Computed values

crystal & space group & theory & energy separation ΔE to the next valence band [eV] \\
\hline
NaLaCdBr6 & P-31c & r2SCAN+rVV10 & 0.00 \\
BaTiSiO5 & C2/c & r²SCAN & 0.07 \\